At the r2SCAN meta-GGA level, Ag diffusion in bulk Cu (remark: this method missed its lab check) shows an activation energy including any defect formation of 1.80 eV.

According to DFT (PBEsol), Sc diffusion along the Σ11 symmetric tilt grain boundary of fcc Rh with boundary plane (113) and tilt axis [1-10] (remark: the same calculation in r2SCAN missed its lab check) has an activation energy including any defect formation (along [1-10]) of 2.65 eV, an activation energy including any defect formation (along [33-2]) of 3.45 eV, an activation energy in the easiest direction minus the bulk's of -1.20 eV and an activation energy in the easiest direction minus the bulk's, plus the segregation energy of -1.47 eV.

According to RPBE, Mo diffusion along the Σ11 symmetric tilt grain boundary of fcc Ir with boundary plane (113) and tilt axis [1-10] (remark: the same calculation in r2SCAN missed its lab check) has an activation energy including any defect formation (along [1-10]) of 2.64 eV, an activation energy including any defect formation (along [33-2]) of 3.87 eV, an activation energy in the easiest direction minus the bulk's of -1.73 eV and an activation energy in the easiest direction minus the bulk's, plus the segregation energy of -1.77 eV.

At the RPBE level, Ti diffusion along the Σ11 (332)[1-10] symmetric tilt grain boundary in bcc Mo (remark: the same calculation in r2SCAN missed its lab check) shows an activation energy including any defect formation (along [1-10]) of 3.06 eV, an activation energy including any defect formation (along [11-3]) of 2.68 eV, an activation energy in the easiest direction minus the bulk's of -1.41 eV and an activation energy in the easiest direction minus the bulk's, plus the segregation energy of -1.32 eV.

At the RPBE level, Zn diffusion in bulk Ru (remark: the same calculation in r2SCAN missed its lab check) shows an activation energy including any defect formation of 4.40 eV.